Ca3 P1 Sb1 (space group No. 62), 300 K / r2SCAN+rVV10 / κph: 1.3 W/(m·K) / lattice contribution to thermal conductivity in the isotopically pure limit: 1.3 W/(m·K) / κL at 100 nm grain size: 1.2 W/(m·K) / lattice thermal diffusivity: 1.0 mm²/s / CV per unit volume: 1.28 MJ/(m³ K) / heat-capacity-weighted anharmonic phonon linewidth as a percentage of frequency: 3.1
Si(SO4)2 (space group C2/m), at 300 K / r2SCAN+rVV10 / lattice thermal conductivity (κl) along [100]: 1.4 W/(m·K) / κph ∥ b: 0.75 W/(m·K) / LTC along the c-axis: 18 W/(m·K)
GaZrSbO6 (space group P42nm), at 600 K / r²SCAN / κph: 5.3 W/(m·K) / lattice contribution to thermal conductivity in the isotopically pure limit: 5.4 W/(m·K) / κL at 100 nm grain size: 4.2 W/(m·K) / lattice thermal diffusivity: 1.6 mm²/s / CV per unit volume: 3.31 MJ/(m³ K) / heat-capacity-weighted anharmonic phonon linewidth as a percentage of frequency: 4.0
O12 Y4 Zr3 (space group No. 1), 600 K / r²SCAN / κph: 2.0 W/(m·K) / lattice contribution to thermal conductivity in the isotopically pure limit: 2.0 W/(m·K) / κL at 100 nm grain size: 1.8 W/(m·K) / lattice thermal diffusivity: 0.67 mm²/s / CV per unit volume: 2.96 MJ/(m³ K) / heat-capacity-weighted anharmonic phonon linewidth as a percentage of frequency: 7.0
Al1 Cu1 S1 Te1 (space group No. 24), 300 K / r²SCAN / κph: 4.2 W/(m·K) / lattice contribution to thermal conductivity in the isotopically pure limit: 4.2 W/(m·K) / κL at 100 nm grain size: 2.1 W/(m·K) / lattice thermal diffusivity: 2.5 mm²/s / CV per unit volume: 1.67 MJ/(m³ K) / heat-capacity-weighted anharmonic phonon linewidth as a percentage of frequency: 3.8
Cu2CdSiSe4 (space group I-42m), at 300 K / r²SCAN / κph: 3.4 W/(m·K) / lattice contribution to thermal conductivity in the isotopically pure limit: 3.4 W/(m·K) / κL at 100 nm grain size: 1.6 W/(m·K) / lattice thermal diffusivity: 1.9 mm²/s / CV per unit volume: 1.73 MJ/(m³ K) / heat-capacity-weighted anharmonic phonon linewidth as a percentage of frequency: 3.7
Ge1 O5 Sc2 (space group No. 15), 600 K / r²SCAN / κph: 4.9 W/(m·K) / lattice contribution to thermal conductivity in the isotopically pure limit: 4.9 W/(m·K) / κL at 100 nm grain size: 3.6 W/(m·K) / lattice thermal diffusivity: 1.6 mm²/s / CV per unit volume: 2.98 MJ/(m³ K) / heat-capacity-weighted anharmonic phonon linewidth as a percentage of frequency: 2.9
Ir1 O6 Ta1 Zn1 (space group No. 102), 600 K / r²SCAN / κph: 2.9 W/(m·K) / lattice contribution to thermal conductivity in the isotopically pure limit: 2.9 W/(m·K) / κL at 100 nm grain size: 2.4 W/(m·K) / lattice thermal diffusivity: 0.83 mm²/s / CV per unit volume: 3.44 MJ/(m³ K) / heat-capacity-weighted anharmonic phonon linewidth as a percentage of frequency: 5.5
O9 Si3 Sr1 Zr1 (space group No. 188), 600 K / r²SCAN / lattice thermal conductivity (κl) along [100]: 1.7 W/(m·K) / κph ∥ b: 1.7 W/(m·K) / LTC along the c-axis: 2.3 W/(m·K)
Ga1 Ir1 O6 Y1 (space group No. 163), 300 K / r²SCAN / κph: 7.1 W/(m·K) / lattice contribution to thermal conductivity in the isotopically pure limit: 7.2 W/(m·K) / κL at 100 nm grain size: 4.6 W/(m·K) / lattice thermal diffusivity: 2.8 mm²/s / CV per unit volume: 2.59 MJ/(m³ K) / heat-capacity-weighted anharmonic phonon linewidth as a percentage of frequency: 1.8
Rb2SnAs2 (space group Ibam), at 300 K / r2SCAN+rVV10 / κph: 0.88 W/(m·K) / lattice contribution to thermal conductivity in the isotopically pure limit: 0.88 W/(m·K) / κL at 100 nm grain size: 0.74 W/(m·K) / lattice thermal diffusivity: 0.78 mm²/s / CV per unit volume: 1.12 MJ/(m³ K) / heat-capacity-weighted anharmonic phonon linewidth as a percentage of frequency: 3.8
Ca2HfO4 (space group Pbam), at 300 K / r²SCAN / κph: 9.2 W/(m·K) / lattice contribution to thermal conductivity in the isotopically pure limit: 9.3 W/(m·K) / κL at 100 nm grain size: 6.2 W/(m·K) / lattice thermal diffusivity: 3.6 mm²/s / CV per unit volume: 2.53 MJ/(m³ K) / heat-capacity-weighted anharmonic phonon linewidth as a percentage of frequency: 1.9
Ba3FeSbO7 (space group I4mm), at 600 K / r2SCAN+U / lattice thermal conductivity (κl) along [100]: 3.3 W/(m·K) / κph ∥ b: 3.3 W/(m·K) / LTC along the c-axis: 1.3 W/(m·K)
Li14 O14 Pb3 Rb2 (space group No. 71), 300 K / r²SCAN / κph: 2.3 W/(m·K) / lattice contribution to thermal conductivity in the isotopically pure limit: 2.3 W/(m·K) / κL at 100 nm grain size: 1.7 W/(m·K) / lattice thermal diffusivity: 0.83 mm²/s / CV per unit volume: 2.81 MJ/(m³ K) / heat-capacity-weighted anharmonic phonon linewidth as a percentage of frequency: 4.3
LiBeSb (space group P63mc), at 300 K / r²SCAN / lattice thermal conductivity (κl) along [100]: 8.8 W/(m·K) / κph ∥ b: 8.8 W/(m·K) / LTC along the c-axis: 10 W/(m·K)
Ca5 Ge2 P6 (space group No. 55), 600 K / r²SCAN / lattice thermal conductivity (κl) along [100]: 1.6 W/(m·K) / κph ∥ b: 1.1 W/(m·K) / LTC along the c-axis: 2.7 W/(m·K)